Simulation summary

formula  symmetry  theory  result
La2Pd2O5  P42/m  r2SCAN  magnetic moment 0.00 μ_B/atom
YAuSn  P63mc  r2SCAN  magnetic moment 0.00 μ_B/atom
layered antiperovskite Li₇O₂Br₃  -  r2SCAN+rVV10  mass density 3.24 g cm⁻³; signed distance to the hull of all other phases (positive above) 18 meV per atom; cohesive energy of the solid 3.64 eV per atom
MgLa₂BaO₅  Immm, orthorhombic  HSE06  theoretical Eg^dir 4.32 eV; mass density 6.19 g cm⁻³; signed distance to the hull of all other phases (positive above) 27 meV per atom